[r2SCAN] monoclinic Zn5In (C2/m): Drude plasma frequency = 8.14 eV, rms electron group velocity at E_F = 12.8 ×10⁵ m/s, ρλ = 10.1 ×10⁻¹⁶ Ω m², min. plasma freq. = 7.21 eV, maximum plasma frequency = 9.17 eV, best-axis ρλ = 7.93 ×10⁻¹⁶ Ω m²
[r2SCAN] tetragonal La2NiPd3Sn4 (P-4m2): reflectivity at 450 nm = 36 %, reflectivity at 550 nm = 50 %, reflectivity at 633 nm = 55 %, reflectivity at 650 nm = 55 %
[r2SCAN+U] triclinic CrTiF6 (P-1): energy above the hull (EAH) = 0.0 meV per atom, crystal density = 3.55 g cm⁻³
[r2SCAN+rVV10] tetragonal Ba4Sb2N (I4/mmm): density of electronic states at ε_F = 0.45 per eV per atom
[r2SCAN+rVV10] rhombohedral CsScS2 (R-3m): dE_g/dP = -36.9 meV/GPa, theoretical bandgap volume deformation potential α_V = 1.96 eV, theoretical dE_g^dir/d ln V = -0.16 eV, bulk modulus under hydrostatic loading = 52.9 GPa
[r2SCAN+rVV10] C24H20CdN10O6 (P-1): average QTAIM charge of Cd = 1.43 e, average QTAIM charge of C = 0.44 e, average QTAIM charge of O = -0.85 e, average QTAIM charge of N = -1.16 e, average QTAIM charge of H = 0.24 e
[r2SCAN] orthorhombic ZrCu2Zn10 (Fmmm): V/N = 14.1 Å³/atom
[r2SCAN] orthorhombic IGZO (Cmcm): electron effective mass m_n* (density of states) = 0.22 m₀, electron effective density of states (Nc) at 300 K = 2.6e+18 cm⁻³, energy of the next conduction band above the lowest one = 4.08 eV, hole effective mass m_p* = 2.2 m₀, effective hole mass for density of states calculations = 3.9 m₀, effective valence band density of states (300 K) = 1.9e+20 cm⁻³
[r2SCAN] rhombohedral Sc4Mg3Sn (R-3m): B_0 = 59 GPa
[r2SCAN] orthorhombic Y3Pd3In2Sn (Amm2): theoretical energy gap = 0.00 eV
[r2SCAN] rhombohedral Ca3MnNi8 (R3m): B_0 = 112 GPa
[r2SCAN+rVV10] Cs2RbInO3 (C2/m): valence-band separation E_v1 − E_v2 = 0.01 eV
[r2SCAN+U] Mn2P2O7 (P21/c): elastic stiffness C46 = -14.8 GPa
[r2SCAN] tetragonal CoRuRh6 (P4/mmm): theoretical energy gap = 0.00 eV
[r2SCAN+rVV10] trigonal Ni2AsSe3 (P-3m1): arsenic electric field gradient (V_zz) = 13.0 ×10²¹ V/m², quadrupole asymmetry parameter for arsenic = 0.00, As quadrupolar coupling constant C_Q (absolute value) = 98.0 MHz, frequency of the uppermost As NQR line = 49.0 MHz, selenium electric field gradient (V_zz) = 4.79 ×10²¹ V/m², quadrupole asymmetry parameter for selenium = 0.11
[r2SCAN] monoclinic La6Pt2In (C2/m): density of electronic states at ε_F = 0.84 per eV per atom